Calculated properties

1. NbCoAs in Pnma, dilute Au solute: DFT (r2SCAN) (remark: it replaces As) enthalpy of dissolution per solute atom at saturation 1.18 eV, volume change of the host lattice 5.5 Å³ per solute atom